Simulation summary

Ta [Im-3m], randomly placed interstitial C atoms, 12.0 per 100 lattice sites; r²SCAN on PBEsol geometries; electronic density of states at the Fermi energy, N(EF) 0.86 states/(eV atom)
3C-silicon carbide, Ni on the Si site, spin-polarized, total moment 0 μB at charge state +2 and 1 μB at charge state +1; r²SCAN (remark: such values missed their lab check); E(q = +2, Req of q = +1) − E(q = +2, Req of q = +2) 0.19 eV; Huang-Rhys parameter for charge state +2, from the relaxed geometry of charge state +1 3.0; effective vibrational quantum ħΩ at charge +2 along the generalized coordinate Q between charge states +2 and +1 48 meV; E(q = +1, Req of q = +2) − E(q = +1, Req of q = +1) 0.21 eV; Huang-Rhys parameter for charge state +1, from the relaxed geometry of charge state +2 3.2; effective vibrational quantum ħΩ at charge +1 along the generalized coordinate Q between charge states +2 and +1 53 meV
N_O in a stack of (001)-oriented m-HfO2 between (001)-oriented TaC electrodes, interface #1, 9.1 Å from the electrode's outermost atomic layer, in the monoclinic phase of HfO2, CN = 3 (Hf), 7.5×10¹³/cm²; HSE06 (remark: one site in one model; not checked against measurements); defect formation energy at the electrode Fermi level, referenced to N2 and O2 molecules 3.01 eV
isolated neutral Si–La atom pair, lowest-energy electronic solution found, classical scattering integral over the repulsive part of the pair potential, La impact on Si at rest, energy as E_lab; scalar-relativistic r²SCAN (remark: not checked against measurements); Sn at 595 eV 756 eV Å²; Sn at 1784 eV 1300 eV Å²; Sn at 5946 eV 2120 eV Å²; Sn at 17838 eV 3030 eV Å²
α-cristobalite SiO2(101) with 4.9 Q³ silanols/nm², Si atom (in C6H18N3Si; bonded to 3 N, and to O of the surface) of the adsorbed product of the step O-H* + SiH(NMe2)3 → O-Si(NMe2)3* + H2, areal coverage of 0.61 per square nanometer; r²SCAN on r²SCAN+rVV10 geometries (remark: the product may have lower forms); ground-state Bader charge of Si 3.11 e; Si Bader charge (core-hole state, incl. hole charge) 3.15 e; Bader electrons gained by the adsorbate upon core-hole creation (overestimates the charge transfer) 0.20
aluminum- and silicon-doped Pca2_1 HfO2 with the two dopants on 6.25% and 3.12% of the cation sites respectively and 1.56% of the O sites vacant for charge compensation, relaxed lattice parameters and positions (zero stress), one Hf29Al2SiO63 SQS, no configurational averaging; LDA (remark: not checked against measurements); theoretical E_gap (counting any defect levels) 3.9 eV
amorphous oxide of In and Ga in the atomic ratio 3:1, O atom (bonded to 3 In and 1 Ga; 2.75 Å from the defect) at an O vacancy holding one H (charge -1; as H on metal; the missing O was bonded to 1 In and 2 Ga; nearest metals Ga at 1.8 Å, In at 2.0 Å, Ga at 2.7 Å, Ga at 3.0 Å and Ga at 3.5 Å); r²SCAN (remark: not checked against measurements; a learned potential made the glass; it may ionize in a larger cell; metals trap two of the electrons, and in HSE06 such forms are almost never as stable as charge +1; without the cell's charged background, about 0.2 eV higher per unit of positive charge; with the core hole its sign may differ); initial-state O 1s core-level binding energy shift relative to the O average in the defect-free film 0.27 eV; initial-state ΔBE(O 1s) vs. the same atom without the defect 0.05 eV
amorphous In-Ga-Zn-O (In:Ga:Zn = 4:1:1), H atom (neighbours In at 1.79 Å (which has 4 O), In at 2.39 Å (5 O); nearest O at 2.62 and 2.63 Å) at an O vacancy holding one H (charge +1; as H on metal; the missing O was bonded to 4 In; nearest metals In at 2.0 Å, In at 2.3 Å, In at 2.6 Å, In at 2.6 Å and In at 3.5 Å); LAK on r²SCAN geometries (remark: such values missed their lab check, which had only other elements; a learned potential made the glass); NQCC C_Q for ²H 0.056 MHz; asymmetry parameter of the nuclear quadrupole interaction 0.10
H2O2 on the clean rutile TiO2(110) surface, intact molecule, surface coverage 0.87 nm^-2; r²SCAN+rVV10; shortest O-Ti bond length between adsorbate and surface 2.20 angstrom; shortest H···O hydrogen-bond distance in O-H···O, adsorbate as donor 1.71 angstrom; largest change in O–H bond distance upon adsorption 0.041 angstrom; largest change in O-O bond length on adsorption 0.002 angstrom
interstitial O2 molecule in amorphous In-Ga-Zn oxide (In:Ga:Zn = 4:2:3), at the edge of a void, where it stays an S = 1 O2 molecule at net charge 0, neither O attached to a metal, electron chemical potential at the CBM, O2 gas reservoir; DD-PBE0 (remark: a learned potential made the glass; not checked against measurements, and a related check on crystals missed; without dispersion; one site in one model); defect formation energy E^f[X^q] for q = 0 0.91 eV; defect formation energy E^f[X^q] for q = -1 -0.51 eV; defect formation energy E^f[X^q] for q = -2 -1.35 eV
tetragonal (P42/nmc) HfO2 with Al on 12.5% of the cation sites and compensating vacancies on 3.12% of the O sites, clamped to the polar phase's (111) plane at 0% biaxial strain, in its own lowest orientation, one quasi-random Hf28Al4O62 cell; r²SCAN+rVV10 (remark: the tetragonal cell is distorted, and is tetragonal only on average); mean Born effective charge on Al atoms 3.12 e; mean Born effective charge on Hf atoms 5.10 e; mean Born effective charge on O atoms -2.50 e
cubic RuAl (ruthenium aluminide) [Pm-3m], isolated [111] wire in vacuum, 1.33 nm in diameter,, modeled as a periodic Al27Ru27 cell of 54 atoms; r²SCAN (remark: not checked against measurements; magnetic here, unlike the bulk, perhaps spuriously); energy per atom relative to the bulk crystal at 0 K 0.659 eV per atom; surface excess energy based on nominal area at 0 K 2.64 J m⁻²